Simulation summary

Q: What does rev-vdW-DF2 give for the AlCl(a) → Al(a) + Cl(a) dissociation step on the Mo(111) facet (remark: this method puts whole depositions too far uphill)?
A: The reaction energy E_rxn, non-interacting separate adsorbates is -0.36 eV.

Q: What does ωB97M-V//ωB97X-D3(BJ) give for gaseous Al(OH)3 (name: trihydroxoaluminium) (remark: not checked against measurements; the ion is at best metastable)?
A: The AEA is -0.07 eV and the anion VDE is 0.83 eV.